First-principles data

formula & symmetry & case & theory & remark & result \\
\hline
MgHg2S3 & Imm2 & Hg on S's site, site 4d at 0 0.16 0.25 & HSE06 & From another starting structure this defect rearranged the whole cell, so a lower form exists, its energies are upper limits, and its levels may be wrong & transition level above valence band (+2/+1) 1.50 eV; transition level below conduction band (+2/+1) 0.04 eV; transition level above valence band (+1/0) 1.53 eV; transition level below conduction band (+1/0) 0.01 eV \\
InAlP$_{2}$ & P-4m2 & $\mathrm{P_{In}}$ & r²SCAN with HSE06 band edges & - & transition level above valence band (-1/-2) 2.21 eV; transition level below conduction band (-1/-2) 0.06 eV \\
Sr$_{3}$WN$_{4}$ & Pmn2$_{1}$ & $\mathrm{C_{N}}$, on the 4b lattice site at 0.2, 0.69, 0.55 & r²SCAN with HSE06 band edges & further charges may be stable & transition level above valence band (+3/+1) 0.60 eV; transition level below conduction band (+3/+1) 2.53 eV; transition level above valence band (+1/0) 0.71 eV; transition level below conduction band (+1/0) 2.42 eV; transition level above valence band (0/-1) 1.58 eV; transition level below conduction band (0/-1) 1.54 eV \\
AgBS$_{2}$ & R3c & $\mathrm{Vac_{S}}$ & DD-RSH-CAM & - & transition level above valence band (+2/0) 0.67 eV; transition level below conduction band (+2/0) 3.19 eV; transition level above valence band (0/-1) 3.14 eV; transition level below conduction band (0/-1) 0.72 eV; transition level above valence band (-1/-2) 3.86 eV; transition level below conduction band (-1/-2) 0.00 eV \\
β-SrNH & - & $\mathrm{O_{N}}$ & HSE06 & - & transition level above valence band (+1/-1) 2.18 eV; transition level below conduction band (+1/-1) 1.00 eV \\
CdZnSe$_{2}$ & I-42d & $\mathrm{Se_{Cd}}$ & r²SCAN+rVV10 with HSE06 band edges & - & transition level above valence band (-1/-2) 1.72 eV; transition level below conduction band (-1/-2) 0.18 eV \\
Os2Si3 & Pbcn & Sb on Si's site, site 8d at 0.13 0.4 0.4 & r²SCAN with HSE06 band edges & - & transition level above valence band (+1/0) 1.42 eV; transition level below conduction band (+1/0) 0.00 eV \\
AsSF & P2$_{1}$/m & $\mathrm{O_{F}}$ & HSE06 & further charges may be stable & transition level above valence band (0/-1) 0.91 eV; transition level below conduction band (0/-1) 2.53 eV \\
InGaZnO$_{4}$ & P2/m & $\mathrm{W_{In}}$–$\mathrm{Sn_{In}}$ center, ordered alloy phase & PBE0 & Sn_In–W_In(+4) may not be converged & transition level above valence band (+4/+3) 2.22 eV \\
wurtzite AlN & - & $\mathrm{Li_{Al}}$–$\mathrm{C_{N}}$ center & HSE06 & C_N–Li_Al can rearrange into a lower defect & transition level above valence band (-1/-2) 2.28 eV; transition level below conduction band (-1/-2) 3.32 eV; transition level above valence band (-2/-3) 4.02 eV; transition level below conduction band (-2/-3) 1.57 eV \\
Zn$_{3}$P$_{2}$S$_{8}$ & P-4n2 & $\mathrm{Fe_{Zn}}$, 4h position, fractional coordinates 0, 0.5, 0.02 & r²SCAN with HSE06 band edges & further charges may be stable & transition level above valence band (+1/0) 0.70 eV; transition level below conduction band (+1/0) 2.76 eV; transition level above valence band (0/-1) 2.47 eV; transition level below conduction band (0/-1) 0.99 eV; transition level above valence band (-1/-3) 3.38 eV; transition level below conduction band (-1/-3) 0.08 eV \\
Au$_{3}$SnP$_{7}$ & P2$_{1}$/m & $\mathrm{O_{P}}$, crystallographic site 4f, (x, y, z) = (0.28, 0.09, 0.2) & HSE06 & further charges may be stable & transition level above valence band (+1/-1) 0.36 eV; transition level below conduction band (+1/-1) 0.11 eV \\
Cd$_{2}$ZnTe$_{2}$Se & Cmc2$_{1}$ & $\mathrm{Sm_{Cd}}$ & HSE06 & 4f levels left out & transition level above valence band (+1/0) 1.73 eV; transition level below conduction band (+1/0) 0.01 eV \\
Bi$_{2}$O$_{2}$(SeO$_{4}$) & Ccce & $\mathrm{Bi_{i}}$ & r²SCAN with HSE06 band edges & - & transition level above valence band (+3/+1) 2.52 eV; transition level below conduction band (+3/+1) 1.01 eV \\
baddeleyite-type HfO$_{2}$ & - & $\mathrm{Sc_{Hf}}$–$\mathrm{N_{O}}$ center & PBE0 & N_O–Sc_Hf(+4) has rearranged away from the named sites; N_O–Sc_Hf(+3) has rearranged away from the named sites & transition level above valence band (+4/+3) 1.32 eV \\
KSi2P3 & C2/c & interstitial K & HSE06 & - & transition level above valence band (+1/0) 1.64 eV; transition level below conduction band (+1/0) 0.04 eV \\
Cu$_{2}$CdSiS$_{4}$ & Pmn2$_{1}$ & $\mathrm{Mg_{Cu}}$ & r²SCAN with HSE06 band edges & further charges may be stable & transition level above valence band (+1/0) 2.29 eV; transition level below conduction band (+1/0) 0.04 eV \\
ZnBeSi$_{2}$N$_{4}$ & I-4 & $\mathrm{Vac_{Zn}}$ & DD-RSH-CAM & - & transition level above valence band (+4/+1) 0.59 eV; transition level below conduction band (+4/+1) 5.01 eV; transition level above valence band (+1/-1) 1.79 eV; transition level below conduction band (+1/-1) 3.81 eV; transition level above valence band (-1/-2) 2.63 eV; transition level below conduction band (-1/-2) 2.97 eV \\
BiInSe3 & R3m & In vacancy & r²SCAN+rVV10 with HSE06 band edges & further charges may be stable & transition level above valence band (+1/-3) 0.59 eV; transition level below conduction band (+1/-3) 0.63 eV \\
Ba$_{2}$MgBi$_{2}$ & Cmc2$_{1}$ & $\mathrm{Ba_{i}}$ & HSE06 & further charges may be stable & transition level above valence band (+2/+1) 0.92 eV; transition level below conduction band (+2/+1) 0.03 eV; transition level above valence band (+1/0) 0.95 eV; transition level below conduction band (+1/0) 0.00 eV \\
monoclinic ZrO$_{2}$ & - & $\mathrm{F_{O}}$ & PBE0 & - & transition level above valence band (+1/0) 5.48 eV \\
LaPS & Pnma & Cl on S's site, site 4c at 0.01 0.25 0.31 & DD-RSH-CAM & - & transition level above valence band (+1/0) 0.74 eV; transition level below conduction band (+1/0) 0.02 eV \\
3R-WSe$_{2}$ & - & $\mathrm{Br_{Se}}$, position 3a, x/a = 0, y/b = 0, z/c = 0.42 & r²SCAN+rVV10 with HSE06 band edges & - & transition level above valence band (+1/0) 1.36 eV; transition level below conduction band (+1/0) 0.18 eV \\
K$_{5}$Y$_{2}$Si$_{4}$O$_{13}$F & P2$_{1}$/m & $\mathrm{F_{O}}$, crystallographic site 2e, x/a = 0.72, y/b = 0.25, z/c = 0.49 & HSE06 & - & transition level above valence band (+1/-1) 4.78 eV; transition level below conduction band (+1/-1) 1.39 eV \\